Relaxed structures from a DFT study of Te on S's site in free-standing monolayer 1T-HfS2

They can include metastable forms and reference structures, such as a clean host or a free molecule. Learned potentials proposed many of the starting structures, and made any amorphous part.

A slab (Hf36S71Te, charge -1, net moment 1 μB), relaxed in HSE06:
108
Lattice="21.8967 0 0 -10.9484 18.9631 0 0 0 19" pbc="T T F"
S 5.459 1.052 7.798
S 9.12 1.052 7.766
S 12.776 1.052 7.761
S 16.439 1.052 7.789
S 3.644 4.209 7.812
S 7.296 4.212 7.776
S 10.948 4.213 7.755
S 14.601 4.213 7.771
S 18.255 4.21 7.806
S -1.816 7.361 7.789
S 1.818 7.361 7.791
S 5.473 7.372 7.774
S 9.122 7.373 7.762
S 12.774 7.374 7.76
S 16.425 7.373 7.771
S -3.647 10.534 7.762
S 0.001 10.531 7.758
S 3.649 10.532 7.761
S 7.3 10.535 7.756
S 10.949 10.537 7.762
S 14.598 10.536 7.756
S -5.475 13.7 7.766
S -1.825 13.696 7.76
S 1.826 13.695 7.758
S 5.476 13.698 7.762
S 9.126 13.698 7.775
S 12.773 13.699 7.777
S -7.305 16.87 7.799
S -3.654 16.859 7.765
S -0.001 16.856 7.76
S 3.654 16.858 7.758
S 7.308 16.868 7.792
S 10.95 16.863 7.813
S 1.795 1.07 7.897
S 20.106 1.07 7.893
S 0.002 4.176 7.892
Hf 7.299 0.001 9.209
Hf 10.949 0 9.195
Hf 14.599 0.001 9.201
Hf 5.482 3.162 9.235
Hf 9.125 3.16 9.199
Hf 12.774 3.16 9.195
Hf 16.416 3.162 9.227
Hf -3.654 6.326 9.228
Hf 3.655 6.327 9.232
Hf 7.302 6.322 9.202
Hf 10.949 6.321 9.194
Hf 14.596 6.322 9.198
Hf -5.474 9.481 9.195
Hf -1.825 9.48 9.201
Hf 1.826 9.48 9.202
Hf 5.475 9.482 9.197
Hf 9.124 9.481 9.195
Hf 12.773 9.481 9.194
Hf -7.298 12.641 9.2
Hf -3.649 12.641 9.196
Hf 0.001 12.64 9.192
Hf 3.651 12.642 9.193
Hf 7.3 12.641 9.197
Hf 10.949 12.639 9.203
Hf -9.121 15.795 9.236
Hf -5.475 15.802 9.209
Hf -1.826 15.803 9.196
Hf 1.827 15.803 9.192
Hf 5.476 15.802 9.202
Hf 9.122 15.795 9.232
Hf 1.865 3.183 9.309
Hf 20.034 3.183 9.305
Hf 0.001 6.326 9.255
Hf 10.949 18.917 9.309
Hf -7.294 18.96 9.264
Hf 7.295 18.96 9.255
S 10.95 2.104 10.629
S 14.578 2.102 10.649
S 9.13 5.268 10.633
S 12.77 5.267 10.63
S -3.655 8.447 10.649
S 7.302 8.432 10.633
S 10.949 8.427 10.634
S 14.596 8.431 10.631
S -5.47 11.588 10.63
S -1.823 11.594 10.63
S 1.826 11.595 10.629
S 5.471 11.59 10.628
S 9.122 11.583 10.633
S 12.775 11.583 10.634
S -3.642 14.744 10.634
S 0.002 14.748 10.631
S 3.644 14.745 10.629
S -1.816 17.906 10.633
S 1.821 17.906 10.629
S 3.709 2.099 10.702
S 7.321 2.103 10.656
S 18.188 2.098 10.694
S -1.846 5.324 10.694
S 1.846 5.325 10.697
S 5.493 5.279 10.657
S 16.405 5.277 10.652
S 3.656 8.449 10.651
S 0 8.454 10.654
S -7.284 14.732 10.657
S 7.284 14.733 10.652
S 10.948 14.727 10.658
S -9.086 17.862 10.703
S -5.45 17.896 10.663
S 5.452 17.896 10.654
S 9.085 17.862 10.698
Te -0.001 2.107 11.245
